Simulation summary

Q: What does HSE06 on r2SCAN geometries give for a Ga atom (bonded to 4 O; 2.98 Å from the defect) at an O vacancy holding one H (charge -1; as H on metal; the missing O was bonded to 1 In, 1 Ga and 1 Zn; nearest metals Zn at 2.0 Å, In at 2.1 Å, Ga at 2.2 Å, Ga at 2.6 Å and Ga at 2.9 Å) in InGaZnO₄ with an amorphous structure (remark: such values missed their lab check; a learned potential made the glass; it may ionize in a larger cell; metals trap two of the electrons, and in HSE06 such forms are almost never as stable as charge +1)?
A: The ⁷¹Ga NMR quadrupolar coupling parameter C_Q is 13.2 MHz.